First-principles data

| formula | space group | system | method | remark | defect formation energy [eV] |
|---|---|---|---|---|---|
| Li2ClBr | P-4m2 | neutral Br vacancy, 32-atom cell, from the pure elements | revTPSS | doubtful: it includes the strain energy of another functional's geometry | 4.11 |
| tetragonal Ti4IrRh | P4/mmm | Rh_Ir^0, 24-atom cell, μi = μi(pure element) | rSCAN | doubtful: it includes the strain energy of another functional's geometry | 0.35 |
| triclinic La3Au8In3 | P-1 | V_Au^0 (5-fold site), 28-atom cell, μi = μi(pure element) | HSE06 | doubtful: it includes the strain energy of another functional's geometry | 0.79 |
| La8Ru3Pt2 | P-1 | neutral Pt-on-Ru antisite (6-fold site), 26-atom cell, from the pure elements | vdW-DF2 | doubtful: it includes the strain energy of another functional's geometry | -1.54 |
| tetragonal La5AlSe8 | I-4 | V_Se^0 (site 2 of 2), 28-atom cell, μi = μi(pure element) | SOGGA11 | doubtful: it includes the strain energy of another functional's geometry | 3.57 |
| hexagonal Nb2RhAl3 | P6_3/mmc | V_Al^0, 36-atom cell, μi = μi(pure element) | r2SCAN | - | 3.19 |
| rhombohedral Cs4SrSn3Se9 | R3 | O_i^0, 34-atom cell, μi = μi(pure element) | rSCAN | doubtful: it includes the strain energy of another functional's geometry | -0.53 |
| monoclinic In2Al5P3Sb4 | Cm | Al_P^0 (next to 1 Al and 3 In), 42-atom cell, μi = μi(pure element) | PBEsol | doubtful | 2.51 |
| PuRu2 | Fd-3m | neutral Ru-on-Pu antisite, 24-atom cell, Ru-rich | BEEF-vdW | doubtful: it includes the strain energy of another functional's geometry | 6.68 |
| Sr4CaS5 | I4/mmm | neutral H interstitial, 30-atom cell, from the pure elements | HSE06 | - | 2.12 |
| Mo2SSe2Te | - | V_Se^0 (site 1 of 2) in a sheet, 36-atom cell, μi = μi(pure element) | r2SCAN+SOC | doubtful: it includes the strain energy of another functional's geometry | 2.93 |
| trigonal AlBN2 | P3m1 | N_Al^0, 36-atom cell, μi = μi(pure element) | PBEsol | - | 6.16 |
| trigonal Hf3Zr2S9Se | P3m1 | V_S^0 (site 8 of 9), 45-atom cell, μi = μi(pure element) | r2SCAN+D3(BJ) | - | 4.66 |
| hexagonal La3CoGaS7 | P6_3 | Cu_i^0, 24-atom cell, μi = μi(pure element) | MACE-MPA-0+D3(BJ) (machine-learned potential) | - | 0.77 |
| tetragonal La2Ir4GaAs3 | P-4m2 | V_Ir^0 (site 3 of 3), 30-atom cell, μi = μi(pure element) | vdW-DF2 | doubtful: it includes the strain energy of another functional's geometry | -0.17 |
| tetragonal CaInN | P4/nmm | V_Ca^0, 24-atom cell, μi = μi(pure element) | r2SCAN | - | 5.38 |
| Fe2Co3Ge | P-3m1 | neutral Co-on-Fe antisite, 36-atom cell, from the pure elements | r2SCAN+rVV10 | doubtful: it includes the strain energy of another functional's geometry | 0.58 |
| orthorhombic Pb3SnSSe3 | Amm2 | V_Se^0 (next to 4 Pb and 2 Sn), 32-atom cell, μi = μi(pure element) | PBEsol | - | 2.18 |
| rhombohedral CaPdNi2 | R-3m | V_Ca^0 (6-fold site), 36-atom cell, μi = μi(pure element) | HSE06 | doubtful: it includes the strain energy of another functional's geometry | 3.31 |
| tetragonal ZrPd14Au | P4/mmm | V_Pd^0 (site 2 of 5), 32-atom cell, μi = μi(pure element) | MACE-MPA-0 (machine-learned potential) | - | 0.90 |
| orthorhombic Cs2Ni3S4 | Fmmm | V_S^0, 36-atom cell, μi = μi(pure element) | r2SCAN+rVV10 | - | 2.86 |
| monoclinic MgNi4Al8 | C2/m | Ni_Al^0 (14-fold site), 26-atom cell, μi = μi(pure element) | HSE06 | doubtful: it includes the strain energy of another functional's geometry | 0.12 |
| rhombohedral Ta7Cr | R-3m | V_Ta^0 (site 1 of 3), Cr-rich case, periodic cell with 32 atoms | PET-OMat-S (machine-learned potential) | - | 3.11 |
| tetragonal Ca2ScPd3As4 | P-4m2 | V_Pd^0 (8-fold site), 40-atom cell, μi = μi(pure element) | optB88-vdW | doubtful: it includes the strain energy of another functional's geometry | 1.36 |
| In3Al2N5 | R-3m | neutral In-on-Al antisite, 70-atom cell, from the pure elements | PBEsol+D3(BJ) | doubtful: it includes the strain energy of another functional's geometry | 2.77 |
| trigonal LiRuF6 | P312 | Xe_i^0, 24-atom cell, μi = μi(pure element) | MS-B86bl | doubtful: it includes the strain energy of another functional's geometry | 6.34 |
| tetragonal Ga4P2AsSb | P-4m2 | As_P^0, 32-atom cell, μi = μi(pure element) | SevenNet-l3i5+D3(BJ) (machine-learned potential) | - | 0.12 |
| cubic Sr2CoNbO6 | Fm-3m | V_Sr^0, 40-atom cell, μi = μi(pure element) | r2SCAN | doubtful: the cells may be in different spin or electronic states, so their differences needn't come from the stated change | 11.05 |
| GaAl3As2Sb2 | P-4m2 | neutral Al-on-As antisite, 32-atom cell, from the pure elements | HSE06 | doubtful: it includes the strain energy of another functional's geometry | 3.81 |
| triclinic TaW2MoS8 | P1 | V_S^0 (site 6 of 8), 24-atom cell, μi = μi(pure element) | r2SCAN+D3(BJ) | - | 3.20 |
| Cs3AgF4 | Immm | neutral Cs vacancy (6-fold site), 32-atom cell, from the pure elements | SevenNet-l3i5 (machine-learned potential) | - | 3.06 |
| tetragonal Li2MgTiO4 | I-4m2 | V_O^0 (6-fold site), 40-atom cell, μi = μi(pure element) | r2SCAN+D3(BJ) | - | 6.44 |